Relaxed structures from a DFT study of the etch step *AlCl + HF(g) → *AlCl-F + H (on 1 O) (HF splitting its H-F bond) on chlorinated α-Al2O3(0001), with 5.1 terminal Cl and 5.1 bridging OH per nm²

They can include metastable forms, forms that only their symmetry keeps from distorting, and reference structures, such as a clean host or a free molecule. Many lattices were held, and may come from another functional. Learned potentials proposed many of the starting structures, and made any amorphous part.

A slab (56 Al, 14 Cl, 1 F, 15 H and 84 O atoms), relaxed in r2SCAN+rVV10 with the first 49 atoms held:
170
Lattice="12.5758 0 0 -6.2879 10.891 0 0 0 27.5" pbc="T T F"
Cl 7.958 1.451 6
Cl 3.473 2.996 6
Cl -1.035 4.543 6
Cl 7.07 6.114 6
Cl 2.557 7.667 6
Cl -1.926 9.218 6
Cl 6.163 10.778 6
H 1.761 1.189 7.833
H 9.84 2.75 7.829
H 5.354 4.301 7.833
H 0.86 5.86 7.831
H -3.632 7.416 7.831
H 4.453 8.972 7.831
H -0.038 10.528 7.832
Al 7.937 1.525 8.087
Al 3.446 3.079 8.087
Al -1.046 4.635 8.087
Al 7.04 6.192 8.087
Al 2.547 7.748 8.087
Al -1.944 9.303 8.087
Al 6.141 10.86 8.087
O 1.212 1.088 8.631
O 9.296 2.645 8.631
O 4.805 4.2 8.631
O 0.312 5.756 8.629
O -4.177 7.312 8.631
O 3.905 8.868 8.629
O -0.585 10.424 8.63
O 10.987 0.624 8.8
O 3.785 1.535 8.829
O 6.496 2.179 8.801
O -0.706 3.09 8.828
O 2.005 3.735 8.8
O 7.377 4.646 8.828
O -2.487 5.291 8.801
O 2.886 6.202 8.827
O 5.598 6.847 8.8
O -1.605 7.758 8.828
O 1.106 8.403 8.801
O 6.479 9.314 8.828
O -3.385 9.959 8.801
O 1.988 10.87 8.827
Al 5.338 1.126 9.641
Al 0.847 2.682 9.64
Al 8.931 4.238 9.641
Al 4.44 5.794 9.639
Al -0.051 7.349 9.64
Al -4.543 8.906 9.64
Al 3.542 10.462 9.64
Al 2.734 0.52 9.984
Al 10.818 2.077 9.984
Al 6.328 3.632 9.984
Al 1.835 5.188 9.983
Al -2.656 6.744 9.984
Al 5.428 8.299 9.982
Al 0.936 9.856 9.984
O 4.308 0.08 10.879
O 6.745 0.548 10.911
O 9.61 0.964 10.922
O -0.183 1.636 10.878
O 2.254 2.102 10.91
O 5.119 2.519 10.924
O 7.902 3.19 10.877
O 10.338 3.658 10.911
O 0.627 4.074 10.923
O 3.408 4.747 10.877
O 5.843 5.215 10.905
O 8.713 5.632 10.92
O -1.081 6.303 10.878
O 1.354 6.77 10.908
O 4.218 7.188 10.919
O 7.003 7.858 10.875
O -3.136 8.326 10.909
O -0.272 8.744 10.922
O 2.51 9.417 10.877
O 4.947 9.881 10.907
O -4.762 10.299 10.921
Al 12.562 0.003 11.731
Al 8.071 1.56 11.737
Al 3.578 3.115 11.734
Al -0.913 4.671 11.738
Al 7.172 6.225 11.73
Al 2.679 7.785 11.731
Al -1.811 9.338 11.735
Al 5.408 1.031 12.24
Al 0.914 2.586 12.239
Al 8.999 4.144 12.244
Al 4.506 5.698 12.236
Al 0.014 7.253 12.24
Al -4.473 8.806 12.239
Al 3.608 10.368 12.238
O 7.447 4.739 13.033
O 2.968 6.293 13.049
O 6.562 9.404 13.048
O 8.357 0.074 13.056
O 11.225 0.488 13.062
O 1.088 0.954 13.097
O 3.869 1.626 13.057
O 6.734 2.047 13.07
O 9.172 2.513 13.103
O -0.623 3.18 13.06
O 2.241 3.598 13.066
O 4.676 4.067 13.097
O -2.246 5.151 13.067
O 0.188 5.62 13.095
O 5.83 6.714 13.061
O 8.27 7.178 13.095
O -1.526 7.845 13.055
O 1.341 8.269 13.063
O 3.778 8.735 13.095
O -3.149 9.822 13.064
O -0.712 10.292 13.1
Al 2.66 0.512 13.995
Al 10.745 2.069 14
Al 6.255 3.632 13.989
Al 1.758 5.181 13.989
Al -2.735 6.726 14.01
Al 5.351 8.293 13.989
Al 0.861 9.853 13.999
Al 8.143 1.478 14.336
Al 3.649 3.022 14.331
Al -0.845 4.579 14.337
Al 7.236 6.129 14.319
Al 2.744 7.688 14.323
Al -1.747 9.238 14.327
Al -6.233 10.796 14.322
O 9.694 1.042 15.147
O 8.774 5.685 15.112
O 4.296 7.281 15.148
O -0.194 8.834 15.145
O -4.682 10.386 15.146
O 6.985 0.424 15.184
O 2.495 1.968 15.182
O 5.206 2.612 15.153
O -1.993 3.516 15.197
O 0.712 4.162 15.152
O 6.074 5.084 15.169
O 1.59 6.632 15.167
O -2.904 8.186 15.178
O 5.188 9.744 15.169
O -0.312 1.493 15.337
O 3.279 4.614 15.346
O 6.873 7.72 15.348
O 2.374 9.276 15.344
O -2.113 10.833 15.346
O 7.78 3.1 15.352
O -1.209 6.163 15.358
Al 5.531 1.061 15.886
Al 1.042 2.613 15.881
Al 4.634 5.735 15.88
Al 0.146 7.287 15.881
Al -4.347 8.84 15.887
Al 3.74 10.385 15.88
Al 9.172 4.193 15.957
H 11.723 1.378 16.139
H 7.191 2.955 16.113
H 2.717 4.518 16.136
H 6.318 7.617 16.143
H -2.658 10.724 16.146
H -1.722 5.997 16.189
H 1.841 9.149 16.153
F 9.029 2.531 17.483
Cl -2.882 5.167 17.852
Cl 5.483 1.138 17.976
Cl 0.979 2.665 17.973
Cl 4.647 5.803 17.97
Cl 0.251 7.443 17.964
Cl -4.346 8.955 17.974
Cl 3.754 10.38 17.972
H 9.35 3.028 18.219

A slab (56 Al, 14 Cl, 1 F, 15 H and 84 O atoms), relaxed in r2SCAN+rVV10 with the first 49 atoms held:
170
Lattice="12.5758 0 0 -6.2879 10.891 0 0 0 27.5" pbc="T T F"
Cl 7.958 1.451 6
Cl 3.473 2.996 6
Cl -1.035 4.543 6
Cl 7.07 6.114 6
Cl 2.557 7.667 6
Cl -1.926 9.218 6
Cl 6.163 10.778 6
H 1.761 1.189 7.833
H 9.84 2.75 7.829
H 5.354 4.301 7.833
H 0.86 5.86 7.831
H -3.632 7.416 7.831
H 4.453 8.972 7.831
H -0.038 10.528 7.832
Al 7.937 1.525 8.087
Al 3.446 3.079 8.087
Al -1.046 4.635 8.087
Al 7.04 6.192 8.087
Al 2.547 7.748 8.087
Al -1.944 9.303 8.087
Al 6.141 10.86 8.087
O 1.212 1.088 8.631
O 9.296 2.645 8.631
O 4.805 4.2 8.631
O 0.312 5.756 8.629
O -4.177 7.312 8.631
O 3.905 8.868 8.629
O -0.585 10.424 8.63
O 10.987 0.624 8.8
O 3.785 1.535 8.829
O 6.496 2.179 8.801
O -0.706 3.09 8.828
O 2.005 3.735 8.8
O 7.377 4.646 8.828
O -2.487 5.291 8.801
O 2.886 6.202 8.827
O 5.598 6.847 8.8
O -1.605 7.758 8.828
O 1.106 8.403 8.801
O 6.479 9.314 8.828
O -3.385 9.959 8.801
O 1.988 10.87 8.827
Al 5.338 1.126 9.641
Al 0.847 2.682 9.64
Al 8.931 4.238 9.641
Al 4.44 5.794 9.639
Al -0.051 7.349 9.64
Al -4.543 8.906 9.64
Al 3.542 10.462 9.64
Al 2.733 0.521 9.983
Al 10.818 2.078 9.985
Al 6.326 3.631 9.983
Al 1.835 5.187 9.984
Al -2.655 6.743 9.984
Al 5.429 8.299 9.983
Al 0.937 9.855 9.983
O 4.306 0.079 10.876
O 6.744 0.545 10.904
O 9.609 0.964 10.92
O -0.185 1.638 10.881
O 2.25 2.102 10.91
O 5.117 2.519 10.919
O 7.902 3.193 10.876
O 10.34 3.662 10.915
O 0.626 4.075 10.925
O 3.41 4.746 10.875
O 5.847 5.213 10.908
O 8.713 5.633 10.924
O -1.083 6.302 10.88
O 1.354 6.77 10.908
O 4.221 7.188 10.918
O 7.003 7.858 10.88
O -3.138 8.326 10.909
O -0.272 8.743 10.92
O 2.512 9.415 10.875
O 4.949 9.883 10.91
O -4.764 10.299 10.921
Al 12.561 0.005 11.734
Al 8.068 1.56 11.73
Al 3.578 3.114 11.733
Al -0.91 4.674 11.748
Al 7.172 6.224 11.735
Al 2.681 7.782 11.731
Al -1.811 9.338 11.729
Al 5.404 1.03 12.235
Al 0.909 2.589 12.242
Al 9.002 4.142 12.242
Al 4.51 5.695 12.237
Al 0.015 7.256 12.241
Al -4.476 8.807 12.237
Al 3.608 10.368 12.238
O 3.864 1.628 13.048
O 2.972 6.294 13.041
O -1.531 7.85 13.046
O 8.356 0.065 13.054
O 11.222 0.491 13.067
O 1.082 0.955 13.1
O 6.73 2.04 13.052
O 9.173 2.51 13.093
O -0.627 3.188 13.07
O 2.239 3.601 13.064
O 4.68 4.065 13.097
O 7.462 4.74 13.051
O -2.253 5.158 13.083
O 0.181 5.622 13.097
O 5.836 6.712 13.061
O 8.273 7.178 13.109
O 1.344 8.271 13.062
O 3.781 8.735 13.092
O 6.564 9.406 13.057
O -3.158 9.824 13.066
O -0.714 10.291 13.09
Al 2.657 0.518 13.992
Al 10.739 2.079 14.006
Al 6.256 3.618 13.998
Al 1.758 5.181 13.984
Al -2.726 6.735 14.005
Al 5.349 8.293 13.985
Al 0.859 9.848 14.005
Al 8.135 1.462 14.319
Al 3.647 3.022 14.329
Al 7.242 6.124 14.33
Al 2.754 7.689 14.323
Al -1.747 9.247 14.314
Al 6.33 10.806 14.327
Al -0.849 4.596 14.361
O 9.684 1.052 15.145
O 5.194 2.604 15.149
O 1.597 6.624 15.145
O 4.305 7.272 15.141
O -0.207 8.836 15.129
O 6.979 0.416 15.177
O 2.486 1.968 15.169
O -2.006 3.537 15.207
O 0.711 4.166 15.156
O 6.081 5.079 15.172
O 8.791 5.724 15.177
O -2.901 8.197 15.175
O 5.181 9.744 15.171
O -4.694 10.397 15.167
O 7.752 3.06 15.28
O 3.282 4.609 15.349
O -2.12 10.84 15.323
O -0.32 1.502 15.354
O -1.184 6.196 15.384
O 6.865 7.721 15.35
O 2.383 9.262 15.369
Al -4.358 8.838 15.848
Al 5.532 1.059 15.886
Al 1.045 2.618 15.886
Al 9.106 4.165 15.908
Al 4.638 5.728 15.885
Al 0.188 7.315 15.887
Al 3.734 10.397 15.887
H 7.26 2.949 16.116
H 2.724 4.506 16.141
H 6.296 7.615 16.135
H -2.657 10.744 16.13
H 11.713 1.384 16.156
H -1.764 6.185 16.187
H 1.887 9.078 16.199
F -2.278 6.572 17.714
H -2.924 7.254 17.869
Cl 0.663 7.718 17.895
Cl 5.416 1.074 17.971
Cl 1.068 2.68 17.974
Cl 8.743 3.902 17.956
Cl 4.652 5.841 17.97
Cl -4.287 8.804 17.971
Cl 3.818 10.524 17.97

A slab (56 Al, 14 Cl, 1 F, 15 H and 84 O atoms), relaxed in r2SCAN+rVV10 with the first 49 atoms held:
170
Lattice="12.5758 0 0 -6.2879 10.891 0 0 0 27.5" pbc="T T F"
Cl 7.958 1.451 6
Cl 3.473 2.996 6
Cl -1.035 4.543 6
Cl 7.07 6.114 6
Cl 2.557 7.667 6
Cl -1.926 9.218 6
Cl 6.163 10.778 6
H 1.761 1.189 7.833
H 9.84 2.75 7.829
H 5.354 4.301 7.833
H 0.86 5.86 7.831
H -3.632 7.416 7.831
H 4.453 8.972 7.831
H -0.038 10.528 7.832
Al 7.937 1.525 8.087
Al 3.446 3.079 8.087
Al -1.046 4.635 8.087
Al 7.04 6.192 8.087
Al 2.547 7.748 8.087
Al -1.944 9.303 8.087
Al 6.141 10.86 8.087
O 1.212 1.088 8.631
O 9.296 2.645 8.631
O 4.805 4.2 8.631
O 0.312 5.756 8.629
O -4.177 7.312 8.631
O 3.905 8.868 8.629
O -0.585 10.424 8.63
O 10.987 0.624 8.8
O 3.785 1.535 8.829
O 6.496 2.179 8.801
O -0.706 3.09 8.828
O 2.005 3.735 8.8
O 7.377 4.646 8.828
O -2.487 5.291 8.801
O 2.886 6.202 8.827
O 5.598 6.847 8.8
O -1.605 7.758 8.828
O 1.106 8.403 8.801
O 6.479 9.314 8.828
O -3.385 9.959 8.801
O 1.988 10.87 8.827
Al 5.338 1.126 9.641
Al 0.847 2.682 9.64
Al 8.931 4.238 9.641
Al 4.44 5.794 9.639
Al -0.051 7.349 9.64
Al -4.543 8.906 9.64
Al 3.542 10.462 9.64
Al 2.733 0.522 9.985
Al 10.818 2.077 9.984
Al 6.325 3.629 9.984
Al 1.837 5.186 9.984
Al -2.655 6.744 9.982
Al 5.427 8.3 9.984
Al 0.937 9.857 9.982
O 4.305 0.081 10.878
O 6.743 0.547 10.905
O 9.607 0.962 10.916
O -0.184 1.637 10.877
O 2.253 2.102 10.91
O 5.116 2.521 10.919
O 7.898 3.197 10.881
O 10.338 3.665 10.912
O 0.628 4.074 10.917
O 3.412 4.746 10.879
O 5.848 5.211 10.912
O 8.712 5.634 10.922
O -1.087 6.303 10.881
O 1.354 6.771 10.904
O 4.221 7.187 10.919
O 7.006 7.857 10.883
O -3.138 8.324 10.916
O -0.273 8.744 10.918
O 2.511 9.416 10.874
O 4.949 9.881 10.909
O -4.763 10.297 10.922
Al 12.562 0.005 11.731
Al 8.068 1.558 11.737
Al 3.58 3.112 11.743
Al -0.908 4.67 11.736
Al 7.174 6.22 11.721
Al 2.681 7.785 11.732
Al -1.808 9.346 11.733
Al 5.407 1.037 12.242
Al 0.914 2.59 12.24
Al 8.995 4.133 12.246
Al 4.502 5.689 12.241
Al 0.022 7.256 12.233
Al -4.474 8.805 12.244
Al 3.601 10.372 12.237
O -0.634 3.188 13.048
O 2.965 6.296 13.046
O -1.521 7.86 13.043
O 8.351 0.071 13.055
O 11.223 0.487 13.059
O 1.085 0.957 13.097
O 3.867 1.633 13.054
O 6.727 2.046 13.056
O 9.178 2.495 13.068
O 2.241 3.604 13.063
O 4.69 4.066 13.11
O 7.476 4.76 13.079
O -2.287 5.156 13.098
O 0.177 5.615 13.073
O 5.828 6.724 13.053
O 8.283 7.162 13.132
O 1.338 8.271 13.061
O 3.771 8.739 13.09
O 6.564 9.404 13.056
O -3.157 9.821 13.071
O -0.716 10.294 13.094
Al 2.661 0.528 14.001
Al 10.732 2.07 13.991
Al 6.278 3.615 14.041
Al 1.748 5.183 13.985
Al -2.675 6.751 13.974
Al 5.332 8.31 13.985
Al 0.854 9.858 14.008
Al 8.135 1.486 14.33
Al 3.656 3.031 14.341
Al -0.857 4.576 14.338
Al 7.166 6.148 14.294
Al 2.732 7.69 14.325
Al -1.755 9.255 14.329
Al 6.331 10.811 14.324
O 9.686 1.046 15.143
O 0.702 4.166 15.141
O 4.291 7.285 15.14
O -0.211 8.834 15.141
O 6.978 0.429 15.188
O 2.487 1.981 15.176
O 5.197 2.61 15.176
O 7.794 3.109 15.23
O -2.006 3.499 15.18
O 6.054 5.101 15.178
O 1.573 6.635 15.156
O -2.929 8.174 15.172
O 5.178 9.751 15.169
O -4.695 10.412 15.161
O -0.315 1.499 15.34
O 8.706 5.708 15.317
O -1.23 6.167 15.291
O 6.866 7.727 15.338
O 2.365 9.276 15.348
O -2.126 10.843 15.311
O 3.268 4.621 15.353
Al 5.533 1.064 15.914
Al 1.038 2.624 15.886
Al 4.615 5.745 15.9
Al 0.113 7.272 15.866
Al -4.366 8.875 15.876
Al 3.728 10.395 15.889
H 11.717 1.386 16.141
H 7.351 2.961 16.098
H 2.707 4.516 16.144
H 8.791 6.284 16.098
H 6.302 7.639 16.13
H -2.625 10.753 16.145
Al 9.27 4.036 16.218
H -1.676 5.839 16.181
H 1.835 9.139 16.157
F -2.369 5.194 17.17
Cl 0.209 7.407 17.945
Cl 5.248 0.922 17.978
Cl 0.985 2.709 17.97
Cl 8.36 3.146 17.952
Cl 4.627 5.851 17.981
Cl -4.39 8.723 17.956
Cl 3.76 10.439 17.972

A slab (56 Al, 14 Cl, 1 F, 15 H and 84 O atoms), relaxed in r2SCAN+rVV10 with the first 49 atoms held:
170
Lattice="12.5758 0 0 -6.2879 10.891 0 0 0 27.5" pbc="T T F"
Cl 7.958 1.451 6
Cl 3.473 2.996 6
Cl -1.035 4.543 6
Cl 7.07 6.114 6
Cl 2.557 7.667 6
Cl -1.926 9.218 6
Cl 6.163 10.778 6
H 1.761 1.189 7.833
H 9.84 2.75 7.829
H 5.354 4.301 7.833
H 0.86 5.86 7.831
H -3.632 7.416 7.831
H 4.453 8.972 7.831
H -0.038 10.528 7.832
Al 7.937 1.525 8.087
Al 3.446 3.079 8.087
Al -1.046 4.635 8.087
Al 7.04 6.192 8.087
Al 2.547 7.748 8.087
Al -1.944 9.303 8.087
Al 6.141 10.86 8.087
O 1.212 1.088 8.631
O 9.296 2.645 8.631
O 4.805 4.2 8.631
O 0.312 5.756 8.629
O -4.177 7.312 8.631
O 3.905 8.868 8.629
O -0.585 10.424 8.63
O 10.987 0.624 8.8
O 3.785 1.535 8.829
O 6.496 2.179 8.801
O -0.706 3.09 8.828
O 2.005 3.735 8.8
O 7.377 4.646 8.828
O -2.487 5.291 8.801
O 2.886 6.202 8.827
O 5.598 6.847 8.8
O -1.605 7.758 8.828
O 1.106 8.403 8.801
O 6.479 9.314 8.828
O -3.385 9.959 8.801
O 1.988 10.87 8.827
Al 5.338 1.126 9.641
Al 0.847 2.682 9.64
Al 8.931 4.238 9.641
Al 4.44 5.794 9.639
Al -0.051 7.349 9.64
Al -4.543 8.906 9.64
Al 3.542 10.462 9.64
Al 2.734 0.518 9.983
Al 10.819 2.079 9.983
Al 6.325 3.635 9.982
Al 1.835 5.189 9.982
Al -2.657 6.743 9.986
Al 5.431 8.298 9.987
Al 0.935 9.853 9.981
O 4.308 0.077 10.876
O 6.749 0.54 10.909
O 9.609 0.962 10.925
O -0.188 1.632 10.882
O 2.252 2.101 10.907
O 5.117 2.518 10.917
O 7.903 3.192 10.873
O 10.338 3.656 10.914
O 0.628 4.075 10.915
O 3.409 4.748 10.875
O 5.842 5.216 10.904
O 8.712 5.632 10.921
O -1.081 6.305 10.874
O 1.355 6.774 10.906
O 4.218 7.193 10.916
O 7.003 7.858 10.884
O -3.139 8.324 10.91
O -0.273 8.743 10.922
O 2.51 9.422 10.884
O 4.948 9.889 10.92
O -4.762 10.299 10.921
Al 12.57 0.002 11.735
Al 8.066 1.566 11.71
Al 3.581 3.118 11.732
Al -0.909 4.677 11.734
Al 7.172 6.221 11.746
Al 2.679 7.783 11.731
Al -1.814 9.332 11.737
Al 5.393 1.026 12.232
Al 0.923 2.589 12.231
Al 4.51 5.697 12.237
Al 0.009 7.259 12.243
Al -4.474 8.794 12.249
Al 3.605 10.366 12.244
Al 9.001 4.152 12.253
O 3.858 1.624 13.047
O 6.722 2.042 13.035
O -0.606 3.193 13.039
O 7.442 4.741 13.027
O 2.97 6.298 13.043
O 8.382 0.076 13.106
O 11.187 0.504 13.115
O 1.073 0.953 13.094
O 9.177 2.491 13.101
O 2.242 3.601 13.057
O 4.676 4.064 13.093
O -2.242 5.154 13.063
O 0.194 5.622 13.081
O 5.828 6.713 13.062
O 8.274 7.17 13.117
O -1.533 7.845 13.056
O 1.342 8.279 13.064
O 3.778 8.738 13.101
O 6.55 9.411 13.052
O -3.156 9.821 13.065
O -0.716 10.293 13.093
Al 2.655 0.51 13.998
Al 10.774 2.124 13.96
Al 6.252 3.638 14.007
Al 1.76 5.183 13.981
Al 5.354 8.278 13.99
Al 0.845 9.854 14.006
Al -2.73 6.706 14.059
Al 8.063 1.51 14.283
Al 3.642 3.022 14.325
Al -0.839 4.608 14.337
Al 7.257 6.107 14.346
Al 2.738 7.688 14.32
Al -1.76 9.234 14.325
Al 6.339 10.799 14.33
O 5.185 2.605 15.145
O -1.98 3.513 15.146
O 0.715 4.165 15.143
O 8.778 5.639 15.149
O -0.205 8.839 15.132
O -4.691 10.382 15.146
O 6.97 0.432 15.178
O 2.481 1.969 15.168
O 7.731 3.117 15.222
O 6.053 5.095 15.171
O 1.584 6.63 15.151
O 4.286 7.292 15.152
O -2.911 8.19 15.191
O 5.172 9.751 15.174
O 9.624 1.084 15.332
O -0.321 1.486 15.345
O 3.271 4.618 15.339
O -1.199 6.178 15.346
O 6.867 7.718 15.348
O -2.124 10.834 15.337
O 2.364 9.262 15.388
Al 5.517 1.066 15.897
Al 1.039 2.621 15.88
Al 4.618 5.744 15.887
Al 0.145 7.294 15.875
Al -4.353 8.839 15.9
H 7.249 2.948 16.049
Al 3.743 10.288 15.961
Al 9.247 4.163 16.093
H 2.703 4.527 16.125
H -2.659 10.719 16.144
H 11.807 1.33 16.196
H 9.478 1.695 16.167
H -1.701 5.971 16.227
H 6.337 7.593 16.156
H 1.812 9.097 16.184
F 9.105 2.72 17.124
Cl -2.545 5.356 17.774
Cl 0.456 7.632 17.919
Cl 5.462 1.094 17.981
Cl 0.972 2.627 17.965
Cl 4.611 5.84 17.973
Cl -4.422 8.963 17.981
Cl 3.8 10.469 18.025

A slab (56 Al, 14 Cl, 1 F, 15 H and 84 O atoms), relaxed in r2SCAN+rVV10 with the first 49 atoms held:
170
Lattice="12.5758 0 0 -6.2879 10.891 0 0 0 27.5" pbc="T T F"
Cl 7.958 1.451 6
Cl 3.473 2.996 6
Cl -1.035 4.543 6
Cl 7.07 6.114 6
Cl 2.557 7.667 6
Cl -1.926 9.218 6
Cl 6.163 10.778 6
H 1.761 1.189 7.833
H 9.84 2.75 7.829
H 5.354 4.301 7.833
H 0.86 5.86 7.831
H -3.632 7.416 7.831
H 4.453 8.972 7.831
H -0.038 10.528 7.832
Al 7.937 1.525 8.087
Al 3.446 3.079 8.087
Al -1.046 4.635 8.087
Al 7.04 6.192 8.087
Al 2.547 7.748 8.087
Al -1.944 9.303 8.087
Al 6.141 10.86 8.087
O 1.212 1.088 8.631
O 9.296 2.645 8.631
O 4.805 4.2 8.631
O 0.312 5.756 8.629
O -4.177 7.312 8.631
O 3.905 8.868 8.629
O -0.585 10.424 8.63
O 10.987 0.624 8.8
O 3.785 1.535 8.829
O 6.496 2.179 8.801
O -0.706 3.09 8.828
O 2.005 3.735 8.8
O 7.377 4.646 8.828
O -2.487 5.291 8.801
O 2.886 6.202 8.827
O 5.598 6.847 8.8
O -1.605 7.758 8.828
O 1.106 8.403 8.801
O 6.479 9.314 8.828
O -3.385 9.959 8.801
O 1.988 10.87 8.827
Al 5.338 1.126 9.641
Al 0.847 2.682 9.64
Al 8.931 4.238 9.641
Al 4.44 5.794 9.639
Al -0.051 7.349 9.64
Al -4.543 8.906 9.64
Al 3.542 10.462 9.64
Al 2.734 0.52 9.985
Al 10.82 2.076 9.984
Al 6.327 3.632 9.984
Al 1.836 5.187 9.982
Al -2.658 6.745 9.983
Al 5.428 8.301 9.985
Al 0.937 9.855 9.982
O 4.309 0.078 10.876
O 6.745 0.546 10.909
O 9.612 0.965 10.923
O -0.185 1.635 10.88
O 2.252 2.102 10.909
O 5.12 2.52 10.919
O 7.902 3.191 10.88
O 10.336 3.659 10.909
O 0.627 4.075 10.919
O 3.411 4.747 10.875
O 5.847 5.215 10.91
O 8.71 5.632 10.922
O -1.084 6.303 10.876
O 1.354 6.769 10.904
O 4.219 7.187 10.92
O 7.001 7.861 10.881
O -3.139 8.325 10.91
O -0.273 8.743 10.919
O 2.513 9.416 10.875
O 4.951 9.885 10.914
O -4.764 10.298 10.925
Al 12.564 0.006 11.747
Al 8.071 1.557 11.736
Al 3.579 3.115 11.732
Al -0.912 4.672 11.729
Al 7.171 6.229 11.735
Al 2.678 7.784 11.729
Al -1.812 9.338 11.734
Al 5.409 1.028 12.238
Al 0.914 2.589 12.241
Al 8.998 4.139 12.237
Al 4.506 5.7 12.239
Al 0.014 7.254 12.235
Al -4.48 8.813 12.243
Al 3.612 10.366 12.24
O 3.871 1.627 13.042
O -0.633 3.183 13.045
O -1.526 7.852 13.048
O 8.361 0.073 13.05
O 11.221 0.49 13.082
O 1.08 0.955 13.096
O 6.735 2.045 13.062
O 9.172 2.511 13.109
O 2.242 3.603 13.063
O 4.68 4.068 13.094
O 7.463 4.738 13.058
O -2.259 5.157 13.066
O 0.184 5.624 13.089
O 2.967 6.289 13.053
O 5.833 6.715 13.067
O 8.269 7.179 13.102
O 1.34 8.263 13.052
O 3.784 8.734 13.092
O 6.559 9.412 13.07
O -3.15 9.825 13.064
O -0.71 10.288 13.098
Al 2.657 0.515 13.983
Al 10.749 2.067 14.005
Al 6.249 3.625 13.987
Al 1.756 5.18 14.004
Al -2.732 6.742 13.993
Al 5.349 8.304 14.007
Al 0.867 9.842 13.997
Al 8.142 1.457 14.33
Al 3.653 3.022 14.324
Al -0.85 4.58 14.314
Al 7.229 6.139 14.328
Al 2.746 7.686 14.318
Al -1.742 9.246 14.33
Al -6.238 10.82 14.36
O 2.496 1.957 15.145
O 5.204 2.604 15.142
O 0.691 4.169 15.128
O 4.295 7.277 15.145
O -0.194 8.828 15.15
O 6.98 0.411 15.172
O 9.691 1.056 15.176
O -2.003 3.529 15.175
O 6.079 5.078 15.173
O 8.781 5.73 15.169
O 1.59 6.639 15.175
O -2.903 8.192 15.17
O 5.18 9.761 15.207
O -4.678 10.391 15.155
O -1.222 6.173 15.322
O 2.364 9.284 15.279
O -0.285 1.529 15.381
O 7.763 3.053 15.351
O 3.281 4.595 15.37
O 6.866 7.727 15.356
O -2.108 10.833 15.35
Al 9.117 4.171 15.848
Al 5.537 1.06 15.885
Al 1.087 2.648 15.885
Al 4.632 5.731 15.887
Al 0.143 7.282 15.884
Al -4.344 8.844 15.886
Al 3.716 10.388 15.908
H 7.196 2.944 16.138
H -1.757 6.077 16.13
H 1.87 9.174 16.115
H -2.67 10.734 16.14
H -0.865 1.518 16.184
H 2.785 4.411 16.2
H 6.322 7.609 16.157
F 11.196 1.903 17.707
H 10.547 2.583 17.859
Cl 1.562 3.052 17.893
Cl 5.56 1.17 17.97
Cl 9.19 4.131 17.972
Cl 4.71 5.864 17.97
Cl 0.032 7.287 17.969
Cl -4.314 8.919 17.974
Cl 3.343 10.129 17.956
